First-principles data

Q: What does DD-RSH-CAM give for KNa2LaI6 (R3)?
A: The computed electronic band gap is 5.85 eV.